According to r2SCAN ΔSCF on r2SCAN+rVV10 geometries, a C atom (in CH3; bonded to 3 H, and to O of the surface; one of 2 alike) of reacted AlMe3 (split into CH3Al (on O), CH3 (on O) and CH3CuO (with CuO from the slab, with no bond to the surface)) on clean Cu2O(111) slab (coverage 0.81 per nm²) (remark: not checked against measurements; another termination may be more stable; the surface is metastable, as it has a lower form; includes a rearrangement of the slab; other products may be lower) has a C 1s core-level shift in the initial-state approximation, referenced to C bonded to 3 H and Al in gaseous Al(CH3)3 of 2.95 eV.

According to r2SCAN ΔSCF on r2SCAN+rVV10 geometries, a C atom (in C4H10Al; bonded to 3 H and C; one of 2 alike) of the adsorbed product of the step O-H* + AlEt3 → O-AlEt2* + C2H6 on hydroxylated hexagonal La2O3(0001) (10.0 OH/nm²) (coverage 0.83 per nm²) (remark: not checked against measurements; one of several forms of this termination; the surface is metastable, as it has a lower form; the product may have lower forms) has an initial-state term of the C 1s core-level shift versus C with 3 H and C neighbours in AlEt3 vapour of -0.61 eV.

According to r2SCAN ΔSCF on r2SCAN+rVV10 geometries, a C atom (bonded to 3 H and C; one of 2 alike) of intact adsorbed iPrOH on pristine (010) facet of Pnma NiSi (smallest lattice constant b) (coverage 0.89 per nm²) (remark: not checked against measurements; the thin slab distorts; the surface is metastable, as it has a lower form) has an initial-state part of the C 1s shift (relative to C bonded to 3 H and C in gaseous iPrOH, a mean over 2 such atoms, after adding the adsorbate-free surface's work function) of 1.42 eV.

According to r2SCAN ΔSCF on r2SCAN+rVV10 geometries, a C atom (in C3NiO3; bonded to O and Ni; one of 3 alike) of the adsorbed product of the step Ni(CO)4 → Ni(CO)3* + CO on surface-hydroxylated (0001) α-Al2O3 (areal density of bridging OH = 15.3 nm⁻²) (coverage 0.73 per nm²) (remark: not checked against measurements; the product may have lower forms) has an initial-state C 1s core-level shift vs. C bonded to O and Ni in gas-phase Ni(CO)4 of -1.18 eV.

At the r2SCAN ΔSCF on r2SCAN+rVV10 geometries level, a C atom (in C6H16NSi; bonded to H, N and 2 C; one of 2 alike) of reacted SiH3(NiPr2) (split into C6H16NSi (on Cu) and H (on Cu)) on bare Cu(100) surface (coverage 0.99 per nm²) (remark: not checked against measurements; other products may be lower) shows an initial-state part of the C 1s shift (relative to C bonded to H, N and 2 C in gaseous SiH3(NiPr2), after adding the adsorbate-free surface's work function) of 0.59 eV.

According to r2SCAN ΔSCF on r2SCAN+rVV10 geometries, a C atom (in a molecule with no bond to the surface; bonded to 2 O and C) of intact adsorbed EtCOOH on α-cristobalite SiO2(101) with 2.4 OSiMe3 and 2.4 OH per nm² (coverage 0.61 per nm²) (remark: not checked against measurements; one of several forms of this termination; at best metastable, as a reacted form is lower) has an initial-state part of the C 1s shift (relative to C bonded to 2 O and C in gaseous EtCOOH) of 0.11 eV.